Calculations on I<sub>Pt</sub><sup>0</sup> in vacancy-ordered double perovskite Rb<sub>2</sub>PtI<sub>6</sub> (36-atom supercell, referenced to the pure elements) with LAK (remark: doubtful: it includes the strain energy of another functional's geometry) yield an energy of formation of 2.93 eV.